When a bilayer of WSSe (Se-W-S from the bottom) on MoSSe (Se-Mo-S from the bottom) in AbA AbA stacking (sites lettered from the bottom, anions in capitals, strained to a common lattice) is calculated with rev-vdW-DF2 (remark: not checked against measurements; sensitive to the choice of valence shells), the total energy relative to the AbA BcB configuration is 68.19 meV per unit cell and the vdW gap d_vdW (atomic plane to atomic plane) is 3.701 Å.
When a two-layer WSe2/WSSe heterostack (bottom to top: WSe2, then S-W-Se, on sites AbA CaC) (anion positions in capital letters, lowest plane first, strained to remove the lattice mismatch) is calculated with r2SCAN+rVV10 (remark: not checked against measurements), the total energy relative to the AbA BcB configuration is 5.64 meV per unit cell, the vdW gap d_vdW (atomic plane to atomic plane) is 3.205 Å, the potential step (top vacuum minus bottom vacuum) is 697.6 mV, the rigid-layer shear mode frequency is 14.0 cm⁻¹, the interlayer breathing frequency ωLB in the rigid-layer model is 25.9 cm⁻¹ and the net number of electrons transferred per unit area from the lower layer to the upper layer is 0.36 ×10¹² cm⁻².